Simulation summary

## freestanding (101)-oriented tetragonal Hf0.5Zr0.5O2 (P42/nmc) thin film with a thickness of 2 cation layers, indexed on a 3.6 × 3.6 × 5.2 Å cell, Hf and Zr in alternate planes, in-plane lattice relaxed, with areas as cut, bare
HSE06 on r2SCAN+rVV10 geometries results
remark: not checked against measurements; the film left that phase as it relaxed, and what it became depends on the search; the k-mesh can miss a band edge
average ionization potential of the two surfaces: 8.49 eV
electron affinity χ (two-surface average): 2.69 eV
calculated electronic band gap (counting any surface states): 5.81 eV

## a free-standing (-101) film of 8 cation layers cut from monoclinic (P21/c) ZrO2, with 3 × (O replaced by NH) on each face per 35 Å² cell
one-shot HSE06 on r2SCAN+rVV10 orbitals and geometries results
remark: this method missed its lab check; sensitive to the arrangement of H; the k-mesh can miss a band edge
IP (bulk VBM, average of both sides): 6.20 eV

## free-standing HfO2 slab (parent phase: monoclinic P21/c, orientation: (-111), cation layers: 5), 1 H2O adsorbed on each surface per 44 Å² cell
r2SCAN+rVV10 results
remark: not checked against measurements; sensitive to the arrangement of H; the k-mesh can miss a band edge
average ionization potential of the two surfaces: 6.46 eV
electron affinity χ (two-surface average): 1.81 eV
calculated electronic band gap (counting any surface states): 4.65 eV

## freestanding anatase-phase (I41/amd) TiO2 nanosheet with (001) faces and 6 cation layers, 2×2 lateral supercell (A = 57 Å²), top and bottom surfaces each carrying 3 NH3
one-shot HSE06 on r2SCAN+rVV10 orbitals and geometries results
remark: this method missed its lab check; sensitive to the arrangement of H; the k-mesh can miss a band edge
IE from the bulk valence band edge (higher-E_vac face): 6.28 eV
ionisation energy from the bulk band edge (face with the lower vacuum level): 5.71 eV

## free-standing (100) nanosheet of β-Ga2O3 (C2/m) containing 6 layers of cations, indexed to lattice parameters 12.2, 3.0 and 5.8 Å, clean slab with relaxed in-plane lattice vectors, areas of the bulk-truncated slab
one-shot HSE06 on r2SCAN+rVV10 orbitals and geometries results
remark: this method missed its lab check; the k-mesh can miss a band edge
IP (bulk VBM, average of both sides): 8.21 eV

## free-standing (100)-cut slab of CaF₂-type CeO2 (Fm-3m) containing 5 cation planes, no adsorbates
one-shot HSE06 on r2SCAN+rVV10 orbitals and geometries results
remark: not checked against measurements; the k-mesh can miss a band edge
average ionization potential of the two surfaces: 7.76 eV

## free-standing wurtzite (P6_3mc) AlN(0001) slab with 6 cation layers, (2×2) surface cell, NH2⁻ on the positive face and H⁺ on the negative face, 3 of each added per 33 Å²
one-shot HSE06 on r2SCAN+rVV10 orbitals and geometries results
remark: this method missed its lab check; sensitive to the arrangement of H; the k-mesh can miss a band edge
IP (bulk VBM, P⁺ surface): 6.38 eV
bulk-referenced IP on the negative side of the polarization: 4.82 eV

## unsupported (001) slab of rutile SnO2 (space group P42/mnm) containing 3 cation layers, no adsorbates
one-shot HSE06 on r2SCAN+rVV10 orbitals and geometries results
remark: this method missed its lab check; the k-mesh can miss a band edge
IP (bulk VBM, average of both sides): 7.77 eV